DFT results

We ran rSCAN on Mg₃Zn₅Te₈ [Pm] (remark: doubtful: it includes the strain energy of another functional's geometry) and found that its ΔE relative to the Pmm2 ordered structure (54% unlike pairs) is -2.877 meV per atom.